Calculated properties

According to HSE06, BaLaCuTiO6 (Pmma) has a sizes of the largest moments within atomic spheres (Cu) of 1.01 μB.